First-principles data

| Crystal | Case | Theory | Remark | Mean energy of the third-lowest majority-spin Ti d level in the conduction band (above the valence band edge) [eV] | Bottom of the third-lowest majority-spin Ti d level in the conduction band (above the valence band edge) [eV] | Top of the third-lowest majority-spin Ti d level in the conduction band (above the valence band edge) [eV] | Filling of the third-lowest majority-spin Ti d level in the conduction band [%] | Share on Ti of the third-lowest majority-spin Ti d level in the conduction band [%] |
|---|---|---|---|---|---|---|---|---|
| InGaZnO4 (R3m) with Ti on 25% of the In sites (3.1×10²¹ cm⁻³) | crystal with Ga and Zn in separate layers, periodic array of neutral dopants, at the undoped r2SCAN lattice, no spin-orbit coupling | LAK on r2SCAN geometries | not checked against measurements; dopant states pin the Fermi level, so the carrier count is an estimate | 3.86 | 3.72 | 4.12 | 0.0 | 84 |
| β-Ga2O3 (C2/m) with Ti on 2.5% of the Ga sites (9.5×10²⁰ cm⁻³) | periodic array of neutral dopants, site beside 6 O, at the undoped r2SCAN lattice, no spin-orbit coupling | LAK on r2SCAN geometries | not checked against measurements; dopant states pin the Fermi level, so the carrier count is an estimate | 6.37 | 6.03 | 6.97 | 0.0 | 32 |